## orthorhombic PbPd2Ge (Pmn2_1)
PBE results
computed bandgap: 0.00 eV

## SnSTe, 2D sheet
rev-vdW-DF2 results
formation energy per atom: -0.13 eV per atom

## HfTe2, sheet, two layers, parallel, Te over Te
PBEsol results
density of states N(E) averaged over approximately EF ± 0.2 eV: 0.273 states/eV per atom

## chalcopyrite cadmium germanium arsenide
MACE-MPA-0 (machine-learned potential) results
formation energy per atom: -0.10 eV per atom
experiment: formation enthalpy = -64.8 kJ/mol

## Ba2TeSe (P4/nmm), 2 + 2 superlattice
PBEsol results
hole effective mass mh* harmonically averaged over directions: 0.362 m_e

## ZrTiWN3 (P3m1)
r2SCAN results
density of states N(E) averaged over approximately EF ± 0.4 eV: 0.449 states/eV per atom

## GaSe (gallium selenide), 2D sheet, parallel-stacked bilayer, Se on top of Ga
HSE06 results
computed minimum vertical band gap: 2.498 eV

## orthorhombic Sn2Cd2SSe2Te (Pmm2), m/n superlattice, m = 2, n = 2
LAK results
remark: doubtful: it includes the strain energy of another functional's geometry
formation energy per atom: -0.39 eV per atom